Calculated properties

C-type yttrium(III) oxide, complex of an oxygen vacancy defect and a silicon-for-yttrium substitution (Vac_O–Si_Y), charge +2, spin 1/2, on the Y site with 6 O at a mean 2.28 Å, about C1 symmetry, nucleus: Y with 5 O at 2.19 to 2.41 Å, 4.08 Å from the atom with the most spin by r2SCAN on HSE06 geometries (remark: hardly checked against measurements for such a metal; the orbital term is left out, and may be large; the isotropic part lacks core polarization) → ⁸⁹Y isotropic hyperfine coupling constant -81.9 MHz, anisotropic ⁸⁹Y hyperfine parameter b (A∥ = a + 2b) -5.76 MHz